* RuCo2PdSi8 in R3m: WC density of states within about 0.4 eV of the Fermi energy 0.340 states/eV per atom
* Ta3Nb5C8 in P3m1: DFT (PBEsol) density of states within about 0.4 eV of the Fermi energy 0.738 states/eV per atom
* Al2B4N5P in Cm, pressure: 1.5 GPa: r2SCAN meta-GGA density of states within about 0.4 eV of the Fermi energy 0.082 states/eV per atom
* MoCoAl10 in R-3: DFT (PBE) density of states within about 0.4 eV of the Fermi energy 0.468 states/eV per atom
* MgPdTe4 in P21/c: DFT (PBEsol) density of states within about 0.4 eV of the Fermi energy 0.460 states/eV per atom
* Ru2AlO4 in Fd-3m: DFT (PBE) density of states within about 0.4 eV of the Fermi energy 0.509 states/eV per atom, spin polarization P close to the Fermi level -35.72 %, largest on-site spin moment 0.480 μB
* marcasite-type NiSb2: r2SCAN meta-GGA density of states within about 0.4 eV of the Fermi energy 0.398 states/eV per atom
* RuCo2NiSi8 in R3m, pressure: 7.5 GPa: DFT (PBEsol) density of states within about 0.4 eV of the Fermi energy 0.298 states/eV per atom
* NaYPd10 in P6/mmm, +1.6% uniaxial strain along [0001]: DFT (PBEsol) density of states within about 0.4 eV of the Fermi energy 0.827 states/eV per atom, energy relative to the unstrained structure 2.756 meV per atom, uniaxial stress (+ tensile, − compressive) 3.247 GPa
* PtCu3Al8 in C222, under biaxial strain of +0.75% in the (001) plane: DFT-LDA density of states within about 0.4 eV of the Fermi energy 0.378 states/eV per atom
* CoNi3Si8 in P4/mmm, +3.38% shear, axes [110] and [001]: DFT (PBEsol) density of states within about 0.4 eV of the Fermi energy 0.187 states/eV per atom, energy relative to the unstrained structure 4.940 meV per atom, τ 3.670 GPa
* NbRuO4 in P21/c, pressure: 4 GPa: DFT (PBE) (remark: doubtful) density of states within about 0.4 eV of the Fermi energy 0.543 states/eV per atom, spin polarization P close to the Fermi level -43.52 %
* Mo4Se3Te5 in Pm, +3% strain applied along the [010] axis: rVV10 (remark: doubtful: the average over energy may be far from the value at the Fermi level itself, and can even change the other way) density of states within about 0.4 eV of the Fermi energy 0.377 states/eV per atom
* CSi2 in P3m1: DFT (PBE) density of states within about 0.4 eV of the Fermi energy 0.303 states/eV per atom
* Al3Ga3N4As2 in Amm2, on the lattice of Al3Ga3N4P2: PBE+D3(BJ) density of states within about 0.4 eV of the Fermi energy 0.138 states/eV per atom
* Pt4S3Se3Te2 in Pm, uniaxial [010] strain of +1.6%, laterally clamped: DFT (PBE) (remark: doubtful) density of states within about 0.4 eV of the Fermi energy 0.231 states/eV per atom
* NbW3Se8 in Pmm2, -3% uniaxial strain along [100], other dimensions held: r2SCAN+D3(BJ) density of states within about 0.4 eV of the Fermi energy 0.251 states/eV per atom, energy relative to the unstrained structure 12.46 meV per atom, uniaxial stress (+ tensile, − compressive) -6.534 GPa
* SiAs2 in Pa-3, at the lattice parameters of SiP2: PBE+D3 density of states within about 0.4 eV of the Fermi energy 0.144 states/eV per atom, G_H 83.71 GPa, E_VRH 217.0 GPa, elastic constant C11 277.3 GPa, elastic constant C12 127.7 GPa, elastic constant C44 90.23 GPa
* YScTa2Ga4As4 in C222, +2% uniaxial strain along [100], other dimensions held: r2SCAN meta-GGA density of states within about 0.4 eV of the Fermi energy 0.404 states/eV per atom
* PbSiGe2 in P-4m2: PW91 density of states within about 0.4 eV of the Fermi energy 0.122 states/eV per atom
* Au4CuAgSn6 in P3m1, +0.5% uniaxial strain along [0001]: DFT (PBEsol) density of states within about 0.4 eV of the Fermi energy 0.341 states/eV per atom, uniaxial stress (+ tensile, − compressive) 0.667 GPa
* AuVTe2 in P-3m1: DFT-LDA (remark: not the ground state) density of states within about 0.4 eV of the Fermi energy 0.894 states/eV per atom, largest on-site spin moment 2.063 μB
* BaPb3Al2Bi2O12 in I4mm: r2SCAN meta-GGA (remark: doubtful) density of states within about 0.4 eV of the Fermi energy 0.061 states/eV per atom
* HfZr3Si8 in Amm2: DFT (PBE) density of states within about 0.4 eV of the Fermi energy 0.240 states/eV per atom
* CoI2 in C2/m: DFT-LDA density of states within about 0.4 eV of the Fermi energy 1.206 states/eV per atom, spin polarization P close to the Fermi level -15.93 %, largest on-site spin moment 1.769 μB
* RuNi5Cu in P-6m2: DFT (PBE) density of states within about 0.4 eV of the Fermi energy 1.499 states/eV per atom, spin polarization P close to the Fermi level -42.02 %, largest on-site spin moment 0.662 μB
* In3N2Sb in P3m1: DFT (PBEsol) density of states within about 0.4 eV of the Fermi energy 0.239 states/eV per atom
* Nb3MoSe8 in Pmm2: DFT (PBE) (remark: doubtful: the k-mesh, or the interpolation on it, may be too coarse) density of states within about 0.4 eV of the Fermi energy 0.626 states/eV per atom
* CdCoO2 in Pmc21, ↑↓↑↓ spin stacking of (001) planes: DFT (PBE) (remark: doubtful) density of states within about 0.4 eV of the Fermi energy 0.408 states/eV per atom
* CdSn3Cu2O6 in P4mm: rev-vdW-DF2 density of states within about 0.4 eV of the Fermi energy 0.253 states/eV per atom, spin polarization P close to the Fermi level -2.39 %
* Sb in P6/mmm, pressure: 1 GPa: MS2 density of states within about 0.4 eV of the Fermi energy 0.579 states/eV per atom
* Ba2LaCu3O7 in Pmmm, under biaxial strain of -3% in the (001) plane: DFT (PBEsol) density of states within about 0.4 eV of the Fermi energy 0.306 states/eV per atom, mean biaxial stress (tension positive) -9.363 GPa